Calculated properties

| Crystal | Symmetry | Case | observed | Theory | Energy of formation [eV per atom] |
|---|---|---|---|---|---|
| BPSe4 | I-4 | - | - | r²SCAN+rVV10 | -0.14 |
| FeMoP2 | P6_3/mmc | - | - | r²SCAN | -0.54 |
| AuNbPt | P4/nmm | - | - | r²SCAN | -0.44 |
| Cu2KSe2 | I4/mmm | nonmagnetic calculation | - | PBE | -0.53 |
| As4CdP8PbSb2 | Pnma | - | - | r²SCAN | -0.02 |
| C5Ta4V | I4/m | - | - | r²SCAN | -0.65 |
| ordered Mg0.25Cd0.75Cl2 | P-3m1 | - | - | r²SCAN+rVV10 | -1.62 |
| OsSi | Pm-3m | - | OsSi (P213): formation enthalpy -65.2 kJ/mol (298 K) | PBE | -0.33 |
| CaO4S | I-4 | - | CaO4S (orthorhombic, Cmcm): formation enthalpy -1434.1 kJ/mol (298 K) | r²SCAN | -2.22 |
| Na2Ca2Ta3O10 | I4/mmm | - | - | r²SCAN | -2.97 |
| B3BiO6 | P3c1 | - | - | r²SCAN | -2.18 |
| N5O9P5Pb3Zn | P1 | - | - | r²SCAN | -1.50 |